EtOH adsorbed on Si(100)-(2×1), with one F on each dimer atom, adsorbed without dissociation, 0.85/nm²
functional: rev-vdW-DF2//r²SCAN+rVV10
remark: not checked against measurements
adsorption energy (negative if bound): -0.54 eV

C2H6* on Mo(110)
functional: rev-vdW-DF2
remark: this method missed its lab check
adsorption energy (negative if bound): -0.25 eV
formation energy (against CH4(g) and H2(g)): 0.46 eV

N2H4 adsorbed on Ir(111) precovered with 3.9 NH per nm², 1.03 nm² cell
functional: RPBE//rev-vdW-DF2
remark: the same calculation in rev-vdW-DF2 missed its lab check on clean surfaces; the layer has a lower arrangement that the search missed; the search may have missed a lower arrangement of the layer
adsorption energy (negative if bound): -0.44 eV
change in adsorption energy from the clean surface (positive if weaker): 0.30 eV

(CH3)2NNH2 adsorbed on N/Ti-terminated TiN(100)
functional: rev-vdW-DF2
remark: this method missed its lab check
adsorption energy (negative if bound): -1.15 eV
formation energy (against CH4(g), NH3(g) and H2(g)): 2.24 eV

iPrOH adsorbed on β-Si3N4(0001) with 6.0 F and 6.0 NH per nm², adsorbed without dissociation, 0.67/nm²
functional: RPBE-D3//r²SCAN+rVV10
remark: not checked against measurements
adsorption energy (negative if bound): -0.54 eV

AlMe2Cl adsorbed on GaN(0001), with OH on three in four of the top Ga atoms and H2O on the rest, adsorbed without dissociation, 0.95/nm²
functional: rev-vdW-DF2//r²SCAN+rVV10
remark: not checked against measurements; the slab has an unscreened polarization field; counts from the monomer, though the vapour can be largely dimers; the surface is metastable, as it has a lower form
adsorption energy (negative if bound): -1.49 eV

F* on clean Ru(0001), surface concentration 0.99E14 cm-2
functional: RPA@PBEsol//r²SCAN+rVV10
remark: not checked against measurements
adsorption energy (negative if bound): -3.43 eV

SiBrI3 on Si-terminated TiSi(210) (b < c < a setting)
functional: rev-vdW-DF2
remark: this method missed its lab check; an adsorbate has partly split; some starts fell apart, so it may be short-lived
adsorption energy (negative if bound): -2.39 eV
formation energy (against HBr(g), SiH4(g), HI(g) and H2(g)): -5.13 eV